Simulation summary

Within PET-OMat-S (machine-learned potential), Si<sub>Mg</sub><sup>0</sup> (site 2 of 2) in Mg<sub>2</sub>SnSiN<sub>4</sub> in I-4 (40-atom cell, chemical potentials of the pure elements) is found to have a ΔE<sub>f</sub> of 1.91 eV. Within MACE-MPA-0 (machine-learned potential), a neutral S vacancy (site 1 of 2) in Ge4S2SeTe in Pm (32-atom cell, from the pure elements) (remark: doubtful: it includes the strain energy of another functional's geometry) is found to have a ΔE<sub>f</sub> of 2.17 eV. Within LDA, V<sub>O</sub><sup>0</sup> in reidite (ZrSiO<sub>4</sub>) in I4<sub>1</sub>/a (24-atom cell, chemical potentials of the pure elements) (remark: doubtful: it includes the strain energy of another functional's geometry) is found to have a ΔE<sub>f</sub> of 6.45 eV. Within PBE+D3, Ge<sub>Si</sub><sup>0</sup> (site 4 of 5) in GeSi<sub>5</sub>C<sub>6</sub> in P3m1 (48-atom cell, chemical potentials of the pure elements) (remark: doubtful: it includes the strain energy of another functional's geometry) is found to have a ΔE<sub>f</sub> of 1.44 eV. Within PBE, Nb<sub>Al</sub><sup>0</sup> in NbAlN<sub>2</sub> in P-3m1 (+2.4% biaxial strain in the (0001) plane of the ordered structure, 36-atom supercell, referenced to the pure elements) (remark: doubtful) is found to have a ΔE<sub>f</sub> of 1.24 eV. Within r2SCAN+rVV10, Li<sub>i</sub><sup>0</sup> in Sc<sub>2</sub>InN<sub>3</sub> in P-3m1 (48-atom cell, chemical potentials of the pure elements) is found to have a ΔE<sub>f</sub> of 2.62 eV. A neutral Si vacancy (site 1 of 5) in GeSi5N8 in Pm (28-atom cell, from the pure elements) was studied in PBEsol, where its ΔE<sub>f</sub> equals 11.86 eV. V<sub>Si</sub><sup>0</sup> in Hf<sub>3</sub>Si<sub>3</sub>N<sub>8</sub> in R3 (28-atom cell, chemical potentials of the pure elements) was studied in PBE, where its ΔE<sub>f</sub> equals 7.22 eV. V<sub>Se</sub><sup>0</sup> (next to 1 Ga and 2 In) in a sheet of InGaSe<sub>2</sub> (48-atom cell, chemical potentials of the pure elements) was studied in LDA (remark: doubtful: it includes the strain energy of another functional's geometry), where its ΔE<sub>f</sub> equals 1.83 eV. Within rSCAN, V<sub>Zn</sub><sup>0</sup> in wurtzite ZnSe (Se-rich case, periodic cell with 36 atoms) (remark: doubtful: it includes the strain energy of another functional's geometry) is found to have a ΔE<sub>f</sub> of 1.90 eV. V<sub>Zn</sub><sup>0</sup> (4-fold site) in CaZn<sub>2</sub>AsSb in P3m1 (30-atom cell, chemical potentials of the pure elements) was studied in PBEsol, where its ΔE<sub>f</sub> equals 0.89 eV. Within PBEsol, V<sub>Te</sub><sup>0</sup> (site 1 of 3) in Zn<sub>2</sub>SeTe in P3m1 (36-atom cell, chemical potentials of the pure elements) (remark: doubtful: it includes the strain energy of another functional's geometry) is found to have a ΔE<sub>f</sub> of 3.25 eV. Ar<sub>i</sub><sup>0</sup> in ZnCd<sub>2</sub>Hg<sub>3</sub>S<sub>3</sub>Te<sub>3</sub> in Cm (36-atom cell, chemical potentials of the pure elements) was studied in PET-OMat-S (machine-learned potential), where its ΔE<sub>f</sub> equals 1.72 eV. Within rSCAN, V<sub>O</sub><sup>0</sup> in β-H<sub>2</sub>CdO<sub>2</sub> (-1.6% biaxial strain in the (0001) plane of the ordered structure, 45-atom supercell, referenced to the pure elements) (remark: doubtful: it includes the strain energy of another functional's geometry) is found to have a ΔE<sub>f</sub> of 3.52 eV. Within r²SCAN, a neutral Cu interstitial in CaCu5-type LaCu5 in P6/mmm (36-atom cell, La-rich) is found to have a ΔE<sub>f</sub> of 1.71 eV. Within LDA, H<sub>i</sub><sup>0</sup> in Si<sub>3</sub>C in P3m1 (Si-rich case, periodic cell with 36 atoms) (remark: doubtful: it includes the strain energy of another functional's geometry) is found to have a ΔE<sub>f</sub> of 0.12 eV.